Q: What does r2SCAN give for Ge incorporated on the Ga sublattice adjacent to Zn incorporated on the Ga sublattice (Ge(Ga)–Zn(Ga)) in monoclinic Ga2O3 (charge-state-specific ground-state geometry) (remark: not checked against measurements)?
A: The transition level ε(+1/0) measured from the VBM is 0.09 eV, the pressure coefficient of the (+1/0) charge transition level with respect to the valence band edge is -4 meV/GPa and the d(E_C − E_T)/dp, +1/0 level is 49 meV/GPa.

Task: estimate the DD-RSH-CAM result for a Ni interstitial defect (Ni(i)) in hafnon (HfSiO4) (remark: a lower state may be missing; less sure for a partly filled d or f shell; the carriers may be the host's own; a charge may not be stable; this method missed its lab check).
Answer: transition level ε(−2/−4) measured from the VBM 8.13 eV and transition level ε(−2/−4) measured down from the CBM 0.77 eV

Task: estimate the DD-RSH-CAM result for Rh incorporated on the Y sublattice (Rh(Y)) in monoclinic YAl3N4 (#8) (alloy with ordered site occupancies) (remark: less sure for a partly filled d or f shell).
Answer: transition level ε(+2/+1) measured from the VBM 1.13 eV, transition level ε(+2/+1) measured down from the CBM 3.13 eV, transition level ε(+1/0) measured from the VBM 1.96 eV, transition level ε(+1/0) measured down from the CBM 2.30 eV, transition level ε(0/−1) measured from the VBM 2.58 eV and transition level ε(0/−1) measured down from the CBM 1.68 eV

Q: What does r2SCAN give for C incorporated on the Si sublattice adjacent to Hf incorporated on the Si sublattice (C(Si)–Hf(Si)) in alpha-quartz SiO2 (charge-state-specific ground-state geometry) (remark: not checked against measurements)?
A: The transition level ε(+1/0) measured from the VBM is 0.33 eV, the pressure coefficient of the (+1/0) charge transition level with respect to the valence band edge is -104 meV/GPa and the d(E_C − E_T)/dp, +1/0 level is 197 meV/GPa.

Task: estimate the HSE06 result for Rh on Li's site in ferroelectric LiNbO3 (R3c) (remark: less sure for a partly filled d or f shell; the host's gap is unsure).
Answer: transition level ε(+4/+3) measured from the VBM 1.19 eV, transition level ε(+4/+3) measured down from the CBM 3.94 eV, transition level ε(+3/+2) measured from the VBM 1.59 eV, transition level ε(+3/+2) measured down from the CBM 3.54 eV, transition level ε(0/−2) measured from the VBM 4.49 eV and transition level ε(0/−2) measured down from the CBM 0.64 eV

Task: estimate the r2SCAN with HSE06 band edges result for a Ta interstitial defect (Ta(i)) in monoclinic Al7BN8 (#8) (alloy with ordered site occupancies) (remark: a lower state may be missing; spin-orbit coupling matters here, and is left out; less sure for a partly filled d or f shell; the host's gap may be too narrow).
Answer: transition level ε(0/−1) measured from the VBM 3.14 eV and transition level ε(0/−1) measured down from the CBM 1.95 eV

Q: What does DD-RSH-CAM give for Ru on Zr's site in ZrSiO4 (I41/amd) (remark: less sure for a partly filled d or f shell)?
A: The transition level ε(−1/−2) measured from the VBM is 5.31 eV and the transition level ε(−1/−2) measured down from the CBM is 2.69 eV.

Q: What does r2SCAN give for B incorporated on the Ga sublattice adjacent to the N vacancy (B(Ga)–V(N)) in wurtzite GaN (#186) (net spin moment: 1 μB for charge +2, 0 μB for charge +1, metastable defect configuration for charge +1) (remark: one charge is never the lowest (negative U); this method missed its lab check)?
A: The transition level ε(+2/+1) measured from the VBM is 0.14 eV and the transition level ε(+2/+1) measured down from the CBM is 2.23 eV.

Task: estimate the HSE06 result for Ge on Al's site next to Hf on Al's site in alpha-Al2O3 (R-3c) (in its lowest form at each charge) (remark: not checked against measurements).
Answer: transition level ε(0/−1) measured from the VBM 6.79 eV, pressure coefficient of the (0/-1) charge transition level with respect to the valence band edge 23 meV/GPa and d(E_C − E_T)/dp, 0/-1 level 29 meV/GPa

Task: estimate the DD-RSH-CAM + a hydrogenic model with r2SCAN's band mass result for Cl incorporated on the O sublattice (Cl(O)) in α-SnO (#129) (remark: an unsure finite-size correction; the host's gap may be too wide; this method missed its lab check).
Answer: transition level ε(+1/0) measured from the VBM 0.55 eV

Q: What does r2SCAN+rVV10 on r2SCAN geometries give for an extra Zn atom in amorphous SiOCN with 11% H (mean over cells' lowest sites) (remark: not checked against measurements; the glass is a bond-switching model)?
A: The transition level ε(+2/0) measured from the VBM is 0.99 eV.

Q: What does DD-RSH-CAM give for Rh incorporated on the Ge sublattice (Rh(Ge)) in triclinic Ge4Se3S (#2) (ordered alloy, Wyckoff 2i, site coordination 1 S + 2 Se, d_avg = 2.53 Å) (remark: less sure for a partly filled d or f shell; a charge may not be stable; a lower state may be missing)?
A: The transition level ε(−1/−2) measured from the VBM is 1.23 eV and the transition level ε(−1/−2) measured down from the CBM is 0.18 eV.

Q: What does HSE06 give for Pb on Mo's site in 2H-MoTe2 (P63/mmc) (remark: spin-orbit coupling matters here, and is left out; a charge may not be stable)?
A: The transition level ε(−1/−2) measured from the VBM is 1.13 eV and the transition level ε(−1/−2) measured down from the CBM is 0.07 eV.

Q: What does DD-RSH-CAM + a hydrogenic model with r2SCAN's band mass give for a Na interstitial defect (Na(i)) in cubic Ga3AlP4 (#215) (alloy with ordered site occupancies) (remark: a lower state may be missing; this method missed its lab check)?
A: The transition level ε(+1/0) measured from the VBM is 2.33 eV and the transition level ε(+1/0) measured down from the CBM is 0.04 eV.

Task: estimate the DD-PBE0 on r2SCAN geometries result for an Zn atom dissolved interstitially in amorphous ZrSiO4 (averaged over the lowest-energy site in each cell) (remark: not checked against measurements; a learned potential made the glass).
Answer: transition level ε(+2/0) measured from the VBM 4.87 eV

Task: estimate the HISS result for Os incorporated on the Zn sublattice (Os(Zn)) in wurtzite ZnO (net spin moment: 2 μB for charge +2, 3 μB for charge +1, metastable defect configuration for charge +2) (remark: the spin is unsure; this method missed its lab check).
Answer: transition level ε(+2/+1) measured from the VBM 2.47 eV and transition level ε(+2/+1) measured down from the CBM 0.99 eV

Q: What does DD-r2SCAN give for substitutional Bi adjacent to substitutional Bi (Bi(Si)–Bi(Si)) in diamond cubic Si (net magnetization 0 μB (q = +2), 1 μB (q = +1)) (remark: one charge is never the lowest (negative U); the pair isn't bound at some charges)?
A: The transition level ε(+2/+1) measured from the VBM is 0.76 eV and the transition level ε(+2/+1) measured down from the CBM is 0.39 eV.

Task: estimate the HSE06 result for Li incorporated on the Be sublattice adjacent to Li incorporated on the Be sublattice (Li(Be)–Li(Be)) in bromellite (BeO) (charge-state-specific ground-state geometry) (remark: not checked against measurements).
Answer: transition level ε(+1/0) measured from the VBM 0.25 eV, pressure coefficient of the (+1/0) charge transition level with respect to the valence band edge -4 meV/GPa and d(E_C − E_T)/dp, +1/0 level 54 meV/GPa

Q: What does HSE06 give for interstitial Cu in orthorhombic Sb2Se3 (Pnma) (remark: a lower state may be missing; less sure for a partly filled d or f shell; a charge may not be stable; this method missed its lab check)?
A: The transition level ε(+3/+1) measured from the VBM is 0.13 eV and the transition level ε(+3/+1) measured down from the CBM is 1.31 eV.

Task: estimate the HSE06 result for Re incorporated on the Zr sublattice (Re(Zr)) in HfZrO4 (#2) (alloy with ordered site occupancies) (remark: spin-orbit coupling matters here, and is left out; less sure for a partly filled d or f shell; an unsure finite-size correction; the host's gap may be too narrow).
Answer: transition level ε(−4/−5) measured from the VBM 5.05 eV and transition level ε(−4/−5) measured down from the CBM 0.40 eV

Q: What does HSE06 give for As incorporated on the Se sublattice (As(Se)) in zinc-blende ZnSe (#216) (net magnetization 1 μB (q = 0), 0 μB (q = -1))?
A: The transition level ε(0/−1) measured from the VBM is 0.57 eV and the transition level ε(0/−1) measured down from the CBM is 1.85 eV.
Experiment gives ZnSe (F-43m) a defect level above the valence band of 110 meV, or 0.11 eV (for As, acceptor) and a defect level above the valence band of 105 meV (for As, acceptor, Se site, approximate).

Task: estimate the G₀W₀@r2SCAN + r2SCAN relaxation energies result for a C interstitial defect (C(i)) in ordered inverse spinel Zn2SnO4 (#91) (remark: a lower state may be missing; a charge may not be stable; the host's gap may be too narrow; a doubtful quasiparticle; not converged with the cell's size; not checked against measurements).
Answer: transition level ε(+1/0) measured from the VBM 3.23 eV

Task: estimate the G₀W₀@r2SCAN + r2SCAN relaxation energies result for Nb incorporated on the B sublattice (Nb(B)) in cubic BN (#216) (remark: less sure for a partly filled d or f shell; an unsure finite-size correction; the host's gap may be too narrow; not converged with the cell's size; not checked against measurements).
Answer: transition level ε(+2/+1) measured from the VBM 2.27 eV

Q: What does DD-RSH-CAM give for Se incorporated on the O sublattice (Se(O)) in rutile GeO2 (remark: the host's gap may be too wide)?
A: The transition level ε(+1/0) measured from the VBM is 2.72 eV and the transition level ε(+1/0) measured down from the CBM is 2.47 eV.

Task: estimate the DD-r2SCAN result for a N antisite on the O site adjacent to the O vacancy (N(O)–V(O)) in orthorhombic Si2N2O (#36) (charge-state-specific ground-state geometry) (remark: not checked against measurements).
Answer: transition level ε(0/−1) measured from the VBM 3.06 eV, pressure coefficient of the (0/-1) charge transition level with respect to the valence band edge 5 meV/GPa and d(E_C − E_T)/dp, 0/-1 level 58 meV/GPa

Task: estimate the r2SCAN with HSE06 band edges result for Pt incorporated on the Zr sublattice (Pt(Zr)) in rhombohedral Pb2ZrTiO6 (#160) (remark: spin-orbit coupling matters here, and is left out; less sure for a partly filled d or f shell; may be too deep; the host's gap is unsure).
Answer: transition level ε(0/−4) measured from the VBM 2.25 eV and transition level ε(0/−4) measured down from the CBM 1.63 eV

Task: estimate the r2SCAN result for a C antisite on the Si site adjacent to Cl incorporated on the C sublattice (C(Si)–Cl(C)) in 4H-SiC (C_h–Si_k site pair, total magnetization 0 μ_B (q = +1) and 1 μ_B (q = 0)) (remark: depends on the cell's size; this method missed its lab check).
Answer: transition level ε(+1/0) measured from the VBM 2.16 eV and transition level ε(+1/0) measured down from the CBM 0.44 eV

Task: estimate the r2SCAN with HSE06 band edges result for Ce incorporated on the Al sublattice (Ce(Al)) in cubic GaAl3P4 (#215) (alloy with ordered site occupancies) (remark: less sure for a partly filled d or f shell; not checked against measurements).
Answer: transition level ε(+1/0) measured from the VBM 0.65 eV and transition level ε(+1/0) measured down from the CBM 1.66 eV

Q: What does rev-vdW-DF2 give for a Ga_SnV_S defect pair in a free-standing 1T-SnS2 monolayer (remark: such values missed their lab check)?
A: The transition level ε(+2/+1) measured from the VBM is -0.88 eV, the transition level ε(+2/+1) measured down from the CBM is 2.36 eV, the ε(+2/+1) vs. vacuum is -7.82 eV, the transition level ε(+1/0) measured from the VBM is 1.09 eV, the transition level ε(+1/0) measured down from the CBM is 0.40 eV and the ε(+1/0) vs. vacuum is -5.86 eV.

Q: What does HSE06 give for Zn incorporated on the In sublattice adjacent to a H interstitial defect (Zn(In)–H(i)) in bixbyite In2O3 (at the In site with 6 O neighbors (average distance 2.19 Å), spin moment 1 μB in the +1 charge state and 0 μB in the 0 charge state, with the 0 charge state in a metastable structure)?
A: The transition level ε(+1/0) measured from the VBM is 0.53 eV and the transition level ε(+1/0) measured down from the CBM is 2.07 eV.

Q: What does G₀W₀@r2SCAN + r2SCAN relaxation energies give for Na incorporated on the In sublattice (Na(In)) in tetragonal InAlP2 (#115) (remark: not converged with the cell's size; not checked against measurements)?
A: The transition level ε(−1/−2) measured from the VBM is 1.02 eV.

Q: What does DD-r2SCAN give for Os incorporated on the Ga sublattice (Os(Ga)) in zinc-blende GaAs (#216) (net magnetization 1 μB (q = 0), 2 μB (q = -1)) (remark: the spin is unsure)?
A: The transition level ε(0/−1) measured from the VBM is 1.23 eV and the transition level ε(0/−1) measured down from the CBM is 0.12 eV.